Computed values

MoO₂Br/Mo₃Si(110) (Si-terminated) | detailed balance with unit sticking on r²SCAN+rVV10//rev-vdW-DF2 (remark: the same calculation in rev-vdW-DF2 missed its lab check on binding energies) | log10 of the desorption rate constant in s⁻¹ (200 °C): -29.0 | log10 of the desorption rate constant in s⁻¹ (300 °C): -20.7 | log10 of the desorption rate constant in s⁻¹ (400 °C): -14.8